First-principles data

A (1 1 0) slab of cubic MgZrRhZn intermetallic in F-43m (9.1 Å film) was studied in DFT-r2SCAN, where its E_vac − EF equals 3.8 eV.
Neutral C in an interstitial position (C_i) in trigonal Y2HfN3 (yttrium hafnium nitride) in P-3m1 (24-atom cell, from the pure elements) was studied in MS-B86bl (remark: doubtful: it includes the strain energy of another functional's geometry), where its energy of formation equals 4.1 eV.